* the reaction N2H4* → NH2NH* + H* on Ru(10-15) precovered with 1.8 acac per nm², 1.69 nm² cell, acac: acetylacetonate: r2SCAN+rVV10//rev-vdW-DF2 (remark: the same calculation in rev-vdW-DF2 missed its lab check on clean surfaces' barriers) barrier height from the adsorbed reactant to the transition state 0.92 eV, reverse activation energy relative to the separately adsorbed products 1.16 eV
* CuI adsorbed on the Al-terminated (001) face of θ-CuAl$_{2}$ after preadsorption of 3.4 CH$_{3}$CH(CH$_{2}$)CH$_{3}$ species per nm², supercell area of 1.46 nm²: rev-vdW-DF2 (remark: the surface itself rearranges) q$_{ads}$ (Bader) -0.85 e, adsorption-induced work function change 0.39 eV, highest harmonic wavenumber of the adsorbate 261 1/cm
* 4H-carborundum, complex formed by a substitutional Ga impurity at the Si site and a C monovacancy, 4H polytype, charge 0, spin 1/2, on the hexagonal site of Si and the quasi-cubic site of C, about Cs symmetry, nucleus: Ga with 3 C at 1.98 to 2.00 Å, part of the defect, 3.11 Å from the atom with the most spin: PBEsol on HSE06 geometries C$_{Q}$(⁶⁹Ga) 73.6 MHz, spin density integrated over the atom's Voronoi cell 0.021 electrons
* amorphous oxide with a metal composition of In:Ga:Zn = 1:3:6, Ga atom (bonded to 4 O; 3.97 Å from the defect) at an O vacancy (charge 0; the missing O was bonded to 1 Ga and 3 Zn; nearest metals Ga at 1.6 Å, Zn at 1.6 Å, Zn at 2.1 Å, Zn at 2.4 Å and Ga at 3.4 Å): r2SCAN (remark: not checked against measurements; a learned potential made the glass; with the core hole its sign may differ) initial-state Ga 1s binding energy relative to the average for gallium in the defect-free film 0.01 eV, initial-state gallium 1s core-electron binding energy minus that of the same atom without the defect -0.01 eV